Compound	Space group	Case	Theory	Remark	Result
HF attack on AlF2(H2O)3-F with Al–F cleavage in water	-	3 further explicit waters, etchant at 1 mol/L, a path on which the metal first binds the new group	r²SCAN-D4/SMD//B3LYP-D4	this method missed its lab check	Gibbs energy of the reactant complex relative to the separated reactants (25 °C) -13.7 kJ/mol; Gibbs energy of the first transition state relative to the separated reactants (Al-F forms and H transfer, 25 °C) 13.5 kJ/mol; Gibbs energy of the intermediate relative to the separated reactants (with the bond whole and a new group other than water on the metal, 25 °C) -18.8 kJ/mol; Gibbs energy of the second transition state relative to the separated reactants (Al-F breaks and H transfer, 25 °C) 14.3 kJ/mol; Gibbs energy of the product complex relative to the separated reactants (25 °C) -5.8 kJ/mol
two-atom system of uncharged Br and La in free space	-	lowest electronic state found, spin-unrestricted	scalar-relativistic PBE0	unlike r2SCAN's	net number of unpaired spins (0.45 Å apart) 0.00; net number of unpaired spins (1.3 Å apart) 2; net number of unpaired spins (1.8 Å apart) 0.00; net number of unpaired spins (2 Å apart) 0.00; net number of unpaired spins (2.2 Å apart) 0.00
amorphous SiO2 with 4.1 OH per 100 Å² of surface	-	reaction O-H* + HfCp2Cl2 → O-Hf(C5H5)Cl2* + CpH (HfCp2Cl2 = dichlorobis(cyclopentadienyl)hafnium) at a full inhibitor layer of bis(dimethylamino)dimethylsilane (bound by SiMe2(NMe2)2 + H* → SiC4H12N* + C2H7N; 2.1 per nm²), less one molecule per cell,, 1.45 nm² cell, gas at 10 Pa	transition-state theory on r²SCAN+rVV10	not checked against measurements; one patch of a glass that a learned potential made; the reference layer relaxed to a lower form; the slab has a lower form; with estimated vibrations	log10 of the net rate per site in s⁻¹, ignoring competing reactions (150 °C) -8.8; log10 of the net rate per site in s⁻¹, ignoring competing reactions (250 °C) -7.4; log10 of the net rate per site in s⁻¹, ignoring competing reactions (350 °C) -6.5
orthorhombic Hf0.5Zr0.5O2 sandwiched between W(001) electrodes with 6.0 additional O atoms/nm²	-	Zr atom (bonded to 7 O at 1.99 to 2.52 Å; 3.1 Å into the orthorhombic Hf0.5Zr0.5O2 from the electrode's outer plane that the polarization points towards) in a stack	r²SCAN	one small model of the interface; the stack has a lower, rebuilt form	Bader charge of Zr (ground state) 2.63 e; gain of electrons on the atom with a core hole (in the bands within about 1 eV of the Fermi level) 0.67
otherwise H-covered Si(001)-2×1	-	reaction GeCl4(g) → GeCl3* + Cl* (dissociative adsorption) at the two atoms of one dimer (bare Ge and bare Ge), 2.36 nm² cell	r²SCAN+rVV10	not checked against measurements	adsorption energy before reaction (negative if bound) -0.44 eV; reaction energy (from the separated reactants to the product) -2.57 eV
oxidative reaction of H2O2 with the Si–H bond of the silicon model cluster Si(SiH3)(OH)2–H in aqueous medium	-	3 further explicit waters, etchant at 1 mol/L, multistep oxidation	ωB97M-V/SMD//B3LYP-D4	this method missed its lab check; in ωB97M-V/SMD it lies below a neighboring minimum, so is no barrier from that side	Gibbs energy of the first transition state relative to the separated reactants (Si-O forms and H transfer, 25 °C) 66.6 kJ/mol
gas-phase reaction CH3C(O)OH + Si(CH3)(OSiH3)3 → CH4 + Si(OSiH3)3(OC(O)(CH3))	-	second reactant: a molecular model of a methyl; surface modeled: a low-k organosilicate	PBE0-D3(BJ)//ωB97X-D3(BJ)	not checked against measurements	reaction enthalpy at 298 K -98.2 kJ/mol
β-Si3N4(0001) (6.0 NH2/nm², 6.0 NH/nm²)	-	O atom (in C5HF6O2, which has no bond to the surface; bonded to C; accepting an H bond from N; one of 2 alike) of reacted hexafluoroacetylacetone (enol) (split into C5HF6O2 (with no bond to the surface) and H (on N)), coverage 0.67 per nm²	HSE06 ΔSCF on r²SCAN+rVV10 geometries	not checked against measurements; other products may be lower	core-level O 1s binding-energy shift (relative to O bonded to C in gaseous Hhfac) -3.87 eV
Al7BN8	Cm, monoclinic	tungsten substitutional on aluminum (W_Al), an ordered alloy, on the 4b site with 4 N neighbours at a mean 1.90 Å	r²SCAN with HSE06 band edges	spin-orbit coupling matters here, and is left out; less sure for a partly filled d or f shell; the host's gap may be too narrow	transition level above valence band (+2/+1) 2.70 eV; transition level below conduction band (+2/+1) 2.39 eV; transition level above valence band (+1/0) 3.53 eV; transition level below conduction band (+1/0) 1.56 eV; transition level above valence band (0/-1) 3.90 eV; transition level below conduction band (0/-1) 1.19 eV
bare Cu(111)	-	O atom (bonded to H and C) of intact adsorbed HCOOH, coverage 1.14 per nm²	r²SCAN on r²SCAN+rVV10 geometries	-	Bader charge of O (ground state) -1.22 e; Bader charge of O (with the core hole, counting its charge) -0.80 e; adsorbate's gain of Bader electrons with the core hole (which overstates the charge transfer) 0.66
NiAl	Pm-3m	randomly placed interstitial O atoms, 6.1 per 100 lattice sites	GGA-PBEsol	not fully relaxed	density of states at the Fermi level 0.39 states/(eV atom)
bare TiN(100)	-	surface Ti atom (bonded to 5 N, and to N of the adsorbate; 0.2 Å above the adsorbate-free surface's top heavy atom) beside the adsorbed product of the step Hf(NEtMe)4 → Hf(NEtMe)3* + NEtMe*, coverage 0.86 per nm²	r²SCAN+rVV10	the product may have lower forms	shortest bond length Ti-N 2.09 Å; longest bond length Ti-N 2.30 Å; bond length Ti-N (to the adsorbate) 2.01 Å
polar orthorhombic (Pca21) HfO2 with Sc on 6.25% of the cation sites and F on 3.12% of the anion sites	-	stress-free, one quasi-random Hf30Sc2O62F2 cell, uniform polarization reversal with the polar and spacer layers swapping roles	HSE06 on r²SCAN+rVV10 geometries	another path to the same state is lower	theoretical band gap (at the transition state) 6.72 eV
sapphire (alumina)	-	phosphorus substitutional on aluminum (P_Al), net spin 0 μB at charge -2 and 1 μB at charge -3	DD-r²SCAN	one charge is never the lowest (negative U)	transition level above valence band (-2/-3) 8.18 eV; transition level below conduction band (-2/-3) 1.97 eV
gaseous Zn(OEt)⁺	-	cation of: ethoxozinc	ωB97M-V//ωB97X-D3(BJ)	the ion is at best metastable	ground-state spin multiplicity 1
gaseous AsH2(OSiMe3)	-	name: (trimethylsiloxy)arsine	ωB97M-V//ωB97X-D3(BJ)	-	change in the cation's energy on relaxing from the neutral's geometry -0.96 eV
tantalum nitride	P-6m2, hexagonal	WC-type structure, under a constant hydrostatic pressure of 8 GPa, in tension along [2-1-10], other stresses relaxed, stress and strain counted from the hydrostatic state	r²SCAN	-	shortest Ta-N distance (among the unstrained crystal's neighbours, at the highest stress) 2.15 Å; longest Ta-N distance (among the unstrained crystal's neighbours, at the highest stress) 2.38 Å
scandium-doped Hf0.5Zr0.5O2 in the polar Pca2_1 phase, Sc on 6.25% of cation sites with compensating V_O on 1.56% of O sites	-	clamped to the polar phase's (001) plane at +3% biaxial strain, in its own lowest orientation, one quasi-random Hf15Zr15Sc2O63 cell	r²SCAN+rVV10	-	effective coordination number of O 3.3; mean bond length of O 2.145 Å
a-InGaZnO (In:Ga:Zn = 5:1:3)	-	In atom (with a share of the trapped electrons; neighbours O at 2.18, 2.19, 2.28, 2.31 and 2.52 Å; nearest metal In at 2.91 Å; 1.89 Å from the defect) at an O vacancy holding one H (charge -1; as H on metal; the missing O was bonded to 2 In, 1 Ga and 1 Zn; nearest metals In at 1.8 Å, In at 1.9 Å, In at 2.7 Å, In at 3.3 Å and Ga at 3.6 Å)	HSE06 on r²SCAN geometries	such values missed their lab check, which had only other elements; a learned potential made the glass; it may ionize in a larger cell; metals trap two of the electrons, and in HSE06 such forms are almost never as stable as charge +1; the sign means little, as η is near 1	quadrupole coupling C_Q of ¹¹⁵In -251 MHz; field-gradient asymmetry η 0.91
OH-covered Cu2O(100) (5.6 bridging OH per nm²), a model for native Cu oxide	-	reaction [C5H7O2]* + Ru(EtCp)2 → EtCp* + [C5H7O2]Ru(EtCp)* (Ru(EtCp)2 = bis(ethylcyclopentadienyl)ruthenium) at a full inhibitor layer of acetylacetone (enol) (bound by Hacac + OH* → C5H7O2* + H2O; 2.8 per nm²), 1.43 nm² cell, gas at 10 Pa	transition-state theory on r²SCAN+rVV10	not checked against measurements; from a constrained structure, not a true saddle; the constraint may raise the top; with estimated vibrations	log10 of the prefactor of the reaction from the adsorbed state in s⁻¹ (250 °C) 14.0; log10 of the rate constant of the reaction from the adsorbed state in s⁻¹ (250 °C) -17.6
bare Ru(0001)	-	reaction Hf(NO3)4 → HfN4O12* (with its ring open) at a full inhibitor layer of acetic acid (bound by AcOH → C2H3O2* + ½ H2; 7.6 per nm²), 1.57 nm² cell, gas at 10 Pa	transition-state theory on rev-vdW-DF2//r²SCAN+rVV10	not checked against measurements; an inhibitor lifts off the surface, over an unknown barrier; includes a rearrangement of the surface; the inhibitors move aside, over an unknown barrier; with estimated vibrations	log10 of the reaction probability per collision (250 °C) -4.3
clean (110) surface of tungsten	-	reaction Hf(MeCp)2Me(OMe) → Hf(MeCp)2(OMe)* + Me* (Hf(MeCp)2Me(OMe) = methoxo(methyl)bis(methylcyclopentadienyl)hafnium) at a full inhibitor layer of pyridine (bound by pyridine → C5H4N* + ½ H2; 4.7 per nm²), less one molecule per cell,, 1.48 nm² cell	r²SCAN+rVV10	not checked against measurements; a product has no bond to the surface, and might desorb	reaction energy (from the separated reactants to the adsorbed products) -0.21 eV
gaseous InMe2I⁺	-	doublet, cation of: iododimethylindium	ωB97X-D3(BJ)	-	In-C distance (center to ligand) 2.097 Å; In-I distance 2.959 Å; C-In-C angle 164 degrees; C-In-I angle 98 degrees
amorphous InGaO_x (In/Ga = 1/1)	-	Ga atom (neighbours O at 1.82, 1.85, 1.86 and 1.87 Å; nearest metal Ga at 3.05 Å; 4.58 Å from the defect) at an O vacancy (charge +1; the missing O was bonded to 3 Ga; nearest metals Ga at 1.8 Å, Ga at 2.0 Å, Ga at 2.5 Å, In at 3.4 Å and Ga at 3.9 Å)	LAK on r²SCAN geometries	not checked against measurements; a learned potential made the glass; it may ionize in a larger cell; the isotropic part lacks core polarization; this form is never the stable one in HSE06	isotropic ⁶⁹Ga hyperfine coupling 122 MHz; principal ⁶⁹Ga hyperfine value (smallest in size) 118 MHz; principal ⁶⁹Ga hyperfine value (middle in size) 118 MHz; principal ⁶⁹Ga hyperfine value (largest in size) 129 MHz
low-density a-InGaZnO4 (ρ = 4.75 g/cm³)	-	O atom (bonded to 1 In, 1 Ga and 1 Zn at 1.83 to 2.04 Å), defect-free, quenched sample 3	HSE06 on r²SCAN geometries	such values missed their lab check; a learned potential made the glass	quadrupole coupling C_Q of ¹⁷O 5.18 MHz
clean (100) face of TiN versus amorphous Si3N4 carrying 4.3 NH2 and 4.3 NH groups per square nanometer	-	initial uptake of tricarbonyl(trimethylenemethane)ruthenium after the inhibitor trichloro(propyl)silane (100 Pa; a full layer wherever it stays), precursor at 10 Pa	transition-state theory on rev-vdW-DF2//r²SCAN+rVV10 (no better than guessing on published processes)	this method missed its lab check on sticking probabilities; first steps on ideal surfaces, not a film's selectivity; one patch of a glass that a learned potential made; the slab has a lower form; this approach missed its lab check on selectivity; uptake on Si3N4 is rough; uptake on TiN(100) is rough	log10 of the uptake rate on TiN(100) over that on Si3N4 (150 °C) 14.7
reaction BH2(CO)(g) + e⁻ → BH(CO)⁺(g) + H⁻(g) + e⁻	-	-	CCSD(T)//ωB97X-D3(BJ)	not checked against measurements	thermochemical threshold energy at 0 K 12.29 eV
[Ti(C6H8N3O2)(OH)3](aq)	-	distorted octahedral, singlet, ligand bound by 1 amine N, 1 carboxyl O and 1 ring N, protonated at ring N; ligand, in any protonation state: L-histidinate	B3LYP-D4/C-PCM with no outer waters	-	O-H bond length of the most positive H 0.968 Å; zero-point energy 498.8 kJ/mol; coordination number of Ti 6
the gas-phase dissociation Sc(SH)2 → Sc(SH) + SH	-	-	PBE0-D3(BJ)//ωB97X-D3(BJ)	not checked against measurements; a ground state's spin is unsure	bond dissociation energy at 0 K 3.84 eV
H_i in a-In-Ga-Zn-O (In:Ga:Zn = 3:1:2)	-	charge -1, with H bonded to Zn at 1.71 Å, In at 1.88 Å, and 2.55 Å from the nearest O	r²SCAN	a learned potential made the glass; this method's wavenumbers just missed their lab check	highest harmonic wavenumber of H 1491 cm-1; Bader charge of H -0.44 e
electron-induced dipolar dissociation of gaseous ZnH(SiH3) into ZnH⁺ and SiH3⁻	-	-	r²SCAN-D4//ωB97X-D3(BJ)	not checked against measurements	thermochemical threshold energy at 0 K 9.60 eV
Al adsorbed on free-standing monolayer 1T-ZrS2	-	-	HSE	a shallow level, mostly set by the cell's size; depends on the cell's size; such values missed their lab check	transition level above valence band (+1/0) 1.80 eV; transition level below conduction band (+1/0) 0.26 eV; transition level relative to the vacuum level (+1/0) -5.31 eV